When Al₂InB₃Sb₅As in No. 1 is calculated with WC (remark: doubtful: it includes the strain energy of another functional's geometry), the ΔE_mix vs. Cm Al₂InB₃Sb₆ and Cm Al₂InB₃As₆ is -38.26 meV/atom.
When Al₂InB₃SbAs₅ in No. 8 is calculated with PBEsol, the ΔE_mix vs. Cm Al₂InB₃Sb₆ and Cm Al₂InB₃As₆ is -36.38 meV/atom.